Computed values

[r2SCAN+rVV10] H adsorbed on clean GaAs(110), coverage 4.4 nm⁻², 1.35 nm² supercell (remark: from a provisional projection): initial-state average ICOHP of the back bonds to Ga left unbroken, for surface As that gains 1 added H neighbors = -5.25 eV, ⟨ICOHP⟩ of intact As–Ga backbonds, after modification, surface As with 1 added H = -4.95 eV